Computed values

Compound  Case  Functional  Remark  Total In, Ga and H hyperfine broadening of the ESR signal (1σ), average of 16 sites [mT]  Second-moment width √M_2 of the whole EPR spectrum from In, Ga and H hyperfine couplings (lowest of 16 sites) [mT]  Square root of the second central moment of the full In, Ga and H EPR hyperfine pattern, maximum over 16 sites [mT]  SD (1σ) of the rms width of the whole EPR hyperfine pattern (In, Ga and H nuclei, 16 sites) [mT]
low-density non-crystalline InGaZnO4 (mass density 5.53 g/cm³)  O vacancy holding one H (charge 0; with one electron trapped on metals)  DFT-r2SCAN  not checked against measurements; a learned potential made the glass; such forms are almost never the stable ones; some sites may ionize in a larger cell  447.5  55.9  882.0  186.4